formula, case, method, remark, result
"initially bare TiN(100), with N replaced by 2 O at 2.8 per nm²", "recoil ejection of O from the surface, T = 0 K, cell area A = 0.71 nm², outward recoil ⊥ surface, outermost O bound to 1 surface Ti", DFT (r2SCAN), not checked against measurements, unrelaxed removal energy of neutral O (all atoms fixed) 7.45 eV
amorphous Ta3N5, "reaction Ta-N + HCl → Ta-Cl + H-N of one molecule with one Ta-N bond, at one 2.04 Å bond picked as typical, with the attacked Ta bonded to 5 N, and the leaving N to 4 Ta at angles of 97°, 98° and 140° to the bond", PBE0-D3(BJ) on r2SCAN+rVV10 geometries, a learned potential made the glass, calculated zone-centre energy gap of the cell prior to the molecule's arrival 2.97 eV
"rearranged form of amorphous HfO2 with F, then modified (added HF: 3.3 per nm²)", "recoil ejection of OH from the surface, 8.114 eV of recoil energy imparted along the outward normal to the entire OH moiety, attached via 3 O–Hf bonds with its O lying 3.07 Å beneath the topmost atom, 1.19 nm² simulation cell, 0 K, single run", r2SCAN molecular dynamics, a learned potential made the glass, potential energy change ΔV at 5.74 fs along the trajectory 1.10 eV; potential energy change ΔV at 12.19 fs along the trajectory 3.15 eV; potential energy change ΔV at 18.68 fs along the trajectory 4.56 eV; potential energy change ΔV at 29.12 fs along the trajectory 5.44 eV; potential energy change ΔV at 42.58 fs along the trajectory 6.60 eV; potential energy change ΔV at 58.92 fs along the trajectory 6.66 eV
"bare hexagonal La₂O₃(0001) after exchange of 5.8 O/nm², each for 2 Cl", in-plane supercell area: 1.20 nm2, r2SCAN+rVV10, "a rebuilt layer, which a real surface needn't reach", "initial mean Bader charge of surface La later bonded to 2 added Cl 2.08 e; final-state mean Bader charge of surface lanthanum bonded to 2 added Cl 2.07 e; starting mean length of the surviving La–O back bonds at surface La to which 2 added Cl will be bonded 2.424 Å; average length of the unbroken La–O back bonds after surface modification, for surface La atoms with 2 added Cl attached 2.346 Å"
Mn substituting for Ti at the coincidence interface of C54 TiSi2(001) with Ta-terminated WC-type TaN(0001), "substituting on the most open Ti site, one solute atom per 1.38 nm², matched at 7:19 surface cells, rotated by 4.2°, TaN strained by -1.2% and -1.8%, with a the shortest axis and c the longest", DFT (r2SCAN), "not checked against measurements; an idealized interface, with no sites tried inside the TaN; the host has moments that may be an artifact", E_seg relative to a substitutional site in bulk TiSi₂ (negative if bound) -0.72 eV
bilayer of α-In2Se3-type In2S3 (fourfold side down) on α-In2Se3-type In2S3 (fourfold side up) midway between AcBbA BcCaB and AcBbA CaAbC stacking, "-4% in-plane biaxial strain, sites labeled bottom to top, uppercase for anions and lowercase for cations", HSE06-D3(BJ) on r2SCAN+rVV10 geometries, "not checked against measurements; a layer's own planes slip at some shifts, so it may keep its form only by symmetry; sensitive to the layer spacing, which this method didn't relax", energy difference from the AcBbA BcCaB-stacked bilayer 21.78 meV per unit cell
COOH* dissociation to CO* + OH* on NiAl(100)-Al, -, harmonic transition-state theory on r2SCAN+rVV10//rev-vdW-DF2, the same calculation in rev-vdW-DF2 missed its lab check on barriers, log10 of the forward rate constant in s⁻¹ at 200 °C 7.1; log10 of the forward rate constant in s⁻¹ at 300 °C 8.2; log10 of the forward rate constant in s⁻¹ at 400 °C 8.9; log10 of the reverse reaction rate per site in s⁻¹ at unit coverages and 300 °C -5.0
gas-phase proton-transfer reaction SnCl₄ + H₂O₂ → Sn(OOH)Cl₃ + HCl, -, PBE0-D3(BJ)//ωB97X-D3(BJ), the same calculation in ωB97M-V missed its lab check on activation energies; the saddle lies below the separated products, H(TS) − H(separated reactants) at 298 K on the singlet (S = 0) surface 57.8 kJ/mol